Simulation summary

r²SCAN predicts that interstitial H in amorphous In-Sn-Zn oxide (In:Sn:Zn = 4:1:1) (charge -1, with H bonded to Zn at 1.59 Å, In at 2.11 Å, In at 2.33 Å, and 2.29 Å from the nearest O) (remark: a learned potential made the glass; this method's wavenumbers just missed their lab check) has a highest harmonic wavenumber of H of 1738 cm-1 and a Bader charge of H of -0.43 e. r²SCAN gives interstitial hydrogen in amorphous indium gallium magnesium oxide (In:Ga:Mg = 1:1:1) (charge -1, with H bonded to In at 1.85 Å, Mg at 2.02 Å, and 2.56 Å from the nearest O) (remark: a learned potential made the glass; this method's wavenumbers just missed their lab check) a highest harmonic wavenumber of H of 1455 cm-1 and a Bader charge of H of -0.54 e. r²SCAN predicts that an O vacancy holding one H in amorphous In-Sn-Zn oxide (In:Sn:Zn = 1:1:1) (charge +1, with H bonded to In at 1.87 Å, In at 1.99 Å, and 2.58 Å from the nearest O) (remark: a learned potential made the glass; this method's wavenumbers just missed their lab check) has a highest harmonic wavenumber of H of 1474 cm-1 and a Bader charge of H of -0.48 e. r²SCAN gives a single H substituting for one O in amorphous In–Ta oxide of composition In:Ta = 5:1 (charge +1, with H bonded to In at 2.02 Å, In at 2.14 Å, In at 2.29 Å, and 2.54 Å from the nearest O) (remark: a learned potential made the glass; this method's wavenumbers just missed their lab check) a highest harmonic wavenumber of H of 1103 cm-1 and a Bader charge of H of -0.50 e.